DFT results

Within r2SCAN+U, Mn1 O5 V2 (C2/c) is found to have a formation energy of -2.36 eV per atom.
Au1 Y1 (Cmcm) was studied in DFT-r2SCAN, where its bulk modulus equals 90 GPa.